At the DFT-r2SCAN level, Ba2SrIn3Ge3H3 (R3) (on the lattice of Ba2SrIn3Sn3H3) shows a calculated electronic band gap of 0.22 eV.